Computed values

isolated slab with 8 metal-atom layers built from bulk P42/nmc Hf0.5Zr0.5O2 in the (001) orientation, indexing cell: 3.6 × 3.6 × 5.2 Å, cation order: alternating Hf/Zr planes, H2O coverage: 2 per 26 Å² cell on each face by r2SCAN+rVV10 (remark: not checked against measurements; it may have no barrier to the lower form; sensitive to the arrangement of H; only metastable) -> interlayer relaxation between cation layers 7 and 8 relative to the bulk (numbered from the surface with the higher vacuum level) 0.1 %